formula & space group & functional & result & lab value \\
\hline
monoclinic GaCrO₃ & C2/c & r²SCAN+U & D_calc 5.35 g/cm^3; decomposition energy (negative if stable) 1 meV atom⁻¹ & - \\
KLiTe & P4/nmm & r2SCAN & D_calc 3.20 g/cm^3; decomposition energy (negative if stable) -57 meV atom⁻¹; cohesive energy Ec 2.83 eV per atom & - \\
cubic Ag₃(SO₄)F & P4̄3m & rev-vdW-DF2 & D_calc 5.77 g/cm^3; decomposition energy (negative if stable) 11 meV atom⁻¹ & - \\
Zr3Co4Ge2Si2 & Immm & PBEsol & D_calc 7.62 g/cm^3; decomposition energy (negative if stable) -10 meV atom⁻¹; Fermi-level density of states 0.80 per eV per atom & - \\
γ-S3O9 & Pna21 & r²SCAN+rVV10 & D_calc 2.46 g/cm^3; decomposition energy (negative if stable) 9 meV atom⁻¹; cohesive energy Ec 4.06 eV per atom & density = 2290 kg/m³ (gamma, 263 K); SO3 (phase not stated): cohesive energy = 1480.8 kJ/mol (enthalpy of atomisation at 298 K) \\
Li3NiFe4O8 & P1 & r²SCAN+U & D_calc 4.94 g/cm^3; decomposition energy (negative if stable) 36 meV atom⁻¹ & - \\
tetragonal MgNb₂O₆ & P4₂/mnm & r2SCAN & D_calc 4.95 g/cm^3; decomposition energy (negative if stable) 36 meV atom⁻¹; cohesive energy Ec 6.47 eV per atom & MgNb2O6 (columbite, Pbcn): density = 5.04 g/cm³ \\
orthorhombic Al₂Se₂S & Imm2 & r2SCAN & D_calc 3.32 g/cm^3; decomposition energy (negative if stable) 9 meV atom⁻¹; cohesive energy Ec 4.12 eV per atom & - \\
tetragonal Cu₂InBSe₄ & I4̄ & r2SCAN & D_calc 5.74 g/cm^3; decomposition energy (negative if stable) 51 meV atom⁻¹; cohesive energy Ec 3.66 eV per atom & - \\
ZnSnSb2 & I-42d & r2SCAN & D_calc 5.63 g/cm^3; decomposition energy (negative if stable) -38 meV atom⁻¹; cohesive energy Ec 2.57 eV per atom & density = 5.752 g/cm³ (chalcopyrite, X-ray) \\
V5Al2C3 & R-3m & r2SCAN & D_calc 5.08 g/cm^3; decomposition energy (negative if stable) 3 meV atom⁻¹; cohesive energy Ec 5.94 eV per atom; Fermi-level density of states 0.50 per eV per atom & - \\
cuspidine-type Gd₄Ga₂O₉ & - & r2SCAN & D_calc 6.98 g/cm^3; decomposition energy (negative if stable) 27 meV atom⁻¹; cohesive energy Ec 6.35 eV per atom & - \\